grain-boundary diffusion of Si along the Σ11 (113)[1-10] symmetric tilt boundary of fcc Ir
functional: RPBE
remark: the same calculation in r2SCAN missed its lab check
segregation energy, E<sub>seg</sub>, with respect to the most stable bulk site in Ir (negative for attraction): -0.51 eV

bare Ru(0001), surface Ru atom (bonded to H and 9 Ru, and to C and Si of the adsorbate; 0.1 Å above the adsorbate-free surface's top heavy atom; one of 2 alike) beside the adsorbed product of the step SiMe3(NMe2) → SiMe3* + NMe2*, coverage 0.99 per nm²
functional: r²SCAN+rVV10
remark: the product may have lower forms
bonded Ru–H distance: 2.05 Å
shortest Ru–Ru bond length: 2.63 Å
max. Ru-Ru bond distance: 2.75 Å
d(Ru–C_ads): 2.51 Å
d(Ru–Si_ads): 2.66 Å

amorphous In-Zn oxide (In:Zn = 1:5), Zn atom (bonded to 4 O; 1.93 Å from the defect) at an O vacancy (charge +2; the missing O was bonded to 1 In and 3 Zn; nearest metals Zn at 1.7 Å, Zn at 1.9 Å, Zn at 2.5 Å, In at 2.7 Å and Zn at 3.3 Å)
functional: DFT-r2SCAN
remark: such values missed their lab check; a learned potential made the glass; includes a lasting rearrangement of the glass
C_Q(⁶⁷Zn): 18.0 MHz
η (EFG): 0.77

gas-phase insertion reaction of SiCl2 with RuCl2(CO)3 giving Ru(SiCl3)Cl(CO)3
functional: transition-state theory with Eckart tunneling on r²SCAN-D4//ωB97X-D3(BJ) (ωB97X-V for some structures)
remark: the same calculation in ωB97M-V missed its lab check on rates; in ωB97M-V at 300 °C it's limited by collisions, so only an upper bound; overstated, as the saddle lies below the reactants; may be far slower at low pressure
common logarithm of the high-pressure limiting rate coefficient in cm³ molecule⁻¹ s⁻¹ at 100 °C: -9.6
common logarithm of the high-pressure limiting rate coefficient in cm³ molecule⁻¹ s⁻¹ at 200 °C: -9.5
common logarithm of the high-pressure limiting rate coefficient in cm³ molecule⁻¹ s⁻¹ at 300 °C: -9.5
common logarithm of the high-pressure limiting rate coefficient in cm³ molecule⁻¹ s⁻¹ at 400 °C: -9.5

Ge(100)-(2×1), with one H on each dimer atom, etch step (*Ge)GeF3 + HF(g) + NH3(g) → *GeH + GeF4(g) + NH3(g) (HF breaking the last Ge-Ge back bond, with NH3 as the proton's relay; once the site has reacted with 2 HF), 1.28 nm² cell
functional: HSE06-D3(BJ)//r²SCAN+rVV10
remark: not checked against measurements; may include the relief of strain in an etched pit
net energy change from isolated reactants to isolated products: 0.54 eV
reaction energy ΔE<sub>r</sub> (free reactants to adsorbed products, desorption excluded): -0.06 eV
E<sub>des</sub> (both gaseous products together): 0.59 eV

amorphous gallium zinc oxide with an atomic Ga:Zn ratio of 1:2, Zn atom (bonded to 4 O; 3.58 Å from the defect) at an O vacancy holding one H (charge -1; as H on metal; the missing O was bonded to 1 Ga and 2 Zn; nearest metals Zn at 1.3 Å, Zn at 2.0 Å, Ga at 2.7 Å, Ga at 3.2 Å and Ga at 3.4 Å)
functional: LAK on r²SCAN geometries
remark: such values missed their lab check; a learned potential made the glass; metals trap two of the electrons, and in HSE06 such forms are almost never as stable as charge +1
C_Q(⁶⁷Zn): -19.3 MHz

Si on Ti's site in amorphous Ru50Ti50, mean over sites
functional: DFT-r2SCAN
remark: not checked against measurements; a learned potential made the glass; only 1 site gave a value
E<sub>f</sub> of the substitutional defect relative to bulk Si and bulk Ti: -0.44 eV

Zn in place of one Ti atom 4.2 Å below the TiN(100) surface
functional: RPBE on rescaled rev-vdW-DF2 geometries
remark: the same calculation in rev-vdW-DF2 missed its lab check on pure metals
substitution energy of Zn for Ti relative to bulk Zn and bulk Ti: 3.94 eV

tetragonal STO, F substituting for O next to Mg substituting for Ti, charge -1, on the O site with 2 Ti at 1.96 Å and 4 Sr at 2.76 Å, atom: Sr with 1 F at 2.60 Å and 11 O at 2.66 to 2.87 Å, 2.6 Å from the defect
functional: r²SCAN ΔSCF
remark: such values missed their lab check, which had only other elements
Sr 3d core-electron binding energy shift (ΔCEBE) relative to the pristine lattice: 0.18 eV
initial-state term of ΔE<sub>B</sub>(Sr 3d) (defective minus perfect crystal): 0.15 eV
final-state contribution to the Sr 3d core-level shift relative to the perfect crystal: 0.03 eV

isolated Mg atom adsorbed on Si(111) capped by a full monolayer of CH<sub>3</sub>, one per top Si atom
functional: DFT-PBEsol
remark: the same calculation in r2SCAN+rVV10 missed its lab check on metal adatoms
adsorption energy from the free atom, in one structure with a surface group's bond to H opened: 0.224 eV

aqueous-phase scission of the Si–Si bond in SiF<sub>3</sub>-SiF<sub>3</sub> (a molecular model of silicon) by HF, 3 additional explicit H₂O, etchant at 1 mol L⁻¹, associative reaction path
functional: ωB97M-V/C-PCM//B3LYP-D4
remark: this method missed its lab check; in ωB97M-V/SMD it lies below a neighboring minimum, so is no barrier from that side
G<sub>rel</sub> of TS3 (Si–O formation + H transfer, 25 °C, zero at isolated reactants): 14.3 kJ/mol

W(110), with half a layer of O in threefold hollows (2×1), C atom (in C2H5Zn; bonded to 3 H and C) of the adsorbed product of the step ZnEt2 → ZnEt* + Et*, coverage 0.88 per nm²
functional: RPBE ΔSCF on r²SCAN+rVV10 geometries
remark: its lab check passed, but had no case like this; the product may have lower forms
C 1s binding energy (referenced to the Fermi level, calibrated to one measured line): 284.37 eV

molybdenum mononitride (No. 62), Fe impurity, element-rich limits at μ<sub>i</sub> = μ<sub>i</sub>(pure element) or where a vacancy formation energy reaches zero, other compounds neglected
functional: RPBE on r²SCAN geometries
remark: the same calculation in r2SCAN missed its lab check; the perfect host can distort, which makes this less sure; this route is in doubt
equilibrium activation energy for diffusion by the Mo vacancy mechanism, relative to its most stable site (Mo-rich limit): 2.66 eV
equilibrium activation energy for diffusion by the Mo vacancy mechanism, relative to its most stable site (N-rich limit): 2.22 eV

clean (111) surface of palladium, N atom (in H3N2; bonded to H and N, and to Pd of the surface) of the adsorbed product of the step N2H4 → NHNH2* + H* (N2H4 dissociates at a bond to H), adsorbed at an areal density of 0.95/nm²
functional: r²SCAN+rVV10
remark: the product may have lower forms
bonded N–H distance: 1.03 Å
bond distance R(N–N): 1.41 Å
bond length between adsorbate N and surface Pd: 2.03 Å
vertical distance above the highest heavy atom of the adsorbate-free surface: 2.0 Å

gas-phase reaction MoO2(acac)2 + C6H5OH → MoO2(OC6H5)(acac) + Hacac, second reactant: a molecular model of a phenolic hydroxyl; surface modeled: an oxidised carbon mask, or a resist; Hacac: acetylacetone (enol), acac: acetylacetonate
functional: PW6B95-D3(BJ)//ωB97X-D3(BJ)
remark: not checked against measurements
molar reaction enthalpy Δ<sub>r</sub>H at T = 298 K: 20.4 kJ/mol

a-In–Ga–Zn–O with cation ratio In:Ga:Zn = 4:1:1, In atom (bonded to 5 O; to 4 O without the defect; 3.72 Å from the defect) at an O vacancy (charge +2; the missing O was bonded to 2 In and 1 Ga; nearest metals In at 2.0 Å, Ga at 2.1 Å, In at 2.7 Å, Zn at 3.1 Å and Ga at 3.1 Å)
functional: LAK on r²SCAN geometries
remark: such values missed their lab check, which had only other elements; a learned potential made the glass
C_Q(¹¹⁵In): -234 MHz

alpha-quartz silicon dioxide, S substituting for O next to a Li interstitial defect, μ<sub>tot</sub>(q = 0) = 1 μB, μ<sub>tot</sub>(q = -1) = 0 μB
functional: DFT-r2SCAN
remark: one charge is never the lowest (negative U); such values missed their lab check
Franck–Condon relaxation energy in charge state 0 after a vertical transition from charge state -1: 2.07 eV
S<sub>HR</sub> in charge state 0, from the geometry of charge state -1: 77
effective phonon energy ħΩ in charge state 0, along the 0/-1 configuration coordinate: 23 meV
Franck–Condon relaxation energy in charge state -1 after a vertical transition from charge state 0: 1.73 eV
S<sub>HR</sub> in charge state -1, from the geometry of charge state 0: 58
effective phonon energy ħΩ in charge state -1, along the 0/-1 configuration coordinate: 25 meV

gas-phase ligand exchange ScCp2Cl + Al(CH3)3 → Sc(CH3)Cp2 + Al(CH3)2Cl
functional: PW6B95-D3(BJ)//ωB97X-D3(BJ)
remark: not checked against measurements
molar reaction enthalpy Δ<sub>r</sub>H at T = 298 K: 64.7 kJ/mol

aminated monoclinic HfO2(001), with 3.8 bridging NH2 and 3.8 bridging OH per nm², band of the bend of OH bonded to two Hf (the 3rd highest in wavenumber of 3 such; 2 modes per cell) at the reacting site after the step N-H* + MoO2Cl2 → N-MoO2Cl* + HCl, 1.1 nm² cell
functional: r²SCAN+rVV10
remark: such values missed their lab check in r2SCAN+rVV10; the product may have lower forms
ν̃_harm of the band's lowest-wavenumber component: 852 cm-1
highest harmonic frequency in the band: 886 cm-1

vanadium mononitride (No. 225), under [110] uniaxial tensile stress
functional: RPBE
remark: in r2SCAN the structure is unstable, or nearly so, even before it's strained
true stress at 30% tensile strain: 46.4 GPa
true stress at 32.5% tensile strain: 47.3 GPa
true stress at 35% tensile strain: 47.6 GPa
true stress at 37.5% tensile strain: 47.7 GPa
true stress at 40% tensile strain: 47.5 GPa
true stress at 42.5% tensile strain: 47.1 GPa

gaseous Mo(EtCp)(CO), name: carbonyl(ethylcyclopentadienyl)molybdenum
functional: G0W0@ωB97X-D3(BJ)//ωB97X-D3(BJ)
remark: not checked against measurements
electron binding energy of occupied level 13, numbered downward from the highest with degenerate levels taken together: 13.9 eV
electron binding energy of occupied level 14, numbered downward from the highest with degenerate levels taken together: 14.6 eV
electron binding energy of occupied level 15, numbered downward from the highest with degenerate levels taken together: 15.4 eV
electron binding energy of occupied level 16, numbered downward from the highest with degenerate levels taken together: 16.8 eV
electron binding energy of occupied level 17, numbered downward from the highest with degenerate levels taken together: 17.0 eV
electron binding energy of occupied level 18, numbered downward from the highest with degenerate levels taken together: 17.8 eV

rutile germania (No. 136), Au substituting for Ge, charge -1, spin 1, about D2h symmetry, nucleus: Ge with 6 O at 1.81 to 1.92 Å, 3.47 Å from the atom with the most spin, mean of 4 alike
functional: PBEsol on HSE06 geometries
remark: the isotropic part lacks core polarization
isotropic hyperfine coupling A<sub>iso</sub> of the ⁷³Ge nucleus: -12.1 MHz
⁷³Ge axial hyperfine parameter b (defined by A∥ = a + 2b): -0.20 MHz

GaAlAs<sub>2</sub> (P-4m2) with a substitutional Si concentration of 6.8×10²⁰/cm³ (6.25% of Ga lattice sites), ordered alloy, periodic dopants in charge state q = 0, undoped lattice parameters from r2SCAN, w/o SOC
functional: LAK on r²SCAN geometries
remark: the same calculation in HSE06 missed its lab check
calculated bandgap shift of the undoped host with the same number of added electrons and a uniform compensating background: -0.003 eV

zinc-blende GaSb (F-43m), Cd on Ga's site
functional: DFT-HSE06
remark: not checked against measurements
highest stable charge q: 0.00 e
lowest stable defect charge state: -1 e

wurtzite GaN (P63mc), Li on Ga's site next to Mg on Ga's site, net spin 2 μB at charge -1 and 1 μB at charge -2
functional: HISS
remark: the pair isn't bound at some charges; such values missed their lab check
0 K emission peak width (FWHM) for capture of a CBM electron by the -1 charge state: 0.49 eV
emission linewidth at 0 K for hole capture by the -2 charge state: 0.43 eV

a-In–Ga–Zn–O with cation ratio In:Ga:Zn = 3:1:2, In atom (bonded to 5 O; 3.27 Å from the defect) at an O vacancy (charge +2; the missing O was bonded to 1 In, 1 Ga and 1 Zn; nearest metals Zn at 1.8 Å, Ga at 2.0 Å, In at 2.6 Å, In at 3.3 Å and In at 3.4 Å)
functional: DFT-r2SCAN
remark: not checked against measurements; a learned potential made the glass; the structure isn't a minimum in HSE06; without the cell's charged background, about 0.2 eV higher per unit of positive charge; with the core hole its sign may differ
initial-state In 1s core-level binding energy shift relative to the In average in the defect-free film: 0.20 eV
initial-state contribution to the In 1s binding energy shift, referenced to the same atom with no defect present: -0.05 eV

reactant complex of the gas-phase oxidative addition RhCp(CO) + H2S → RhHCp(SH)(CO), in the singlet electronic state
functional: PW6B95-D3(BJ)//ωB97X-D3(BJ)
remark: not checked against measurements
H<sub>rel</sub> (298 K, separated reactants as zero): -125.5 kJ/mol

anatase titania (No. 141), Ge substituting for Ti, μ<sub>tot</sub>(q = +1) = 1 μB, μ<sub>tot</sub>(q = 0) = 0 μB
functional: HISS
remark: the host itself traps this carrier about as well; this method missed its lab check
trap level E<sub>t</sub> − E<sub>v</sub> (1+/0): 1.19 eV
trap depth E<sub>c</sub> − E<sub>t</sub> (1+/0): 3.28 eV

a-In–Ga–Zn–O with cation ratio In:Ga:Zn = 4:2:3, Zn atom (with a share of the trapped electrons; neighbours O at 1.91, 1.98 and 2.33 Å; nearest metal Ga at 2.50 Å; 1.72 Å from the defect) at an O vacancy (charge 0; the missing O was bonded to 1 In, 1 Ga and 2 Zn; nearest metals Ga at 1.5 Å, Zn at 1.7 Å, Zn at 2.1 Å, In at 2.4 Å and Zn at 3.4 Å)
functional: DFT-r2SCAN
remark: a learned potential made the glass
number of s electrons gained within the atom's sphere on introducing the defect: 0.05

Li/Al co-doped zinc-blende ZnO (8.33% Li and 8.33% Al, as fractions of cation sites), fully relaxed Zn<sub>40</sub>Li<sub>4</sub>Al<sub>4</sub>O<sub>48</sub> supercell, one special quasi-random structure
functional: r²SCAN+rVV10
remark: not checked against measurements
a-axis lattice constant: 4.503 Å

sinoite (disilicon dinitride oxide), B substituting for Si next to P substituting for Si, charge +1, spin 1/2, about C1 symmetry, nucleus: N with 3 Si at 1.70 to 1.75 Å, 2.74 Å from the atom with the most spin
functional: r²SCAN on HSE06 geometries
remark: not fully relaxed
e²Qq/h (¹⁴N): -1.89 MHz
Voronoi spin population of the atom: 0.052 electrons

gaseous PH(NEtMe)2, name: bis(ethylmethylamino)phosphine
functional: binary-encounter-Bethe (BEB) theory on G0W0 levels//ωB97X-D3(BJ)
remark: not checked against measurements
energy of the electron-impact ionisation cross-section maximum: 72 eV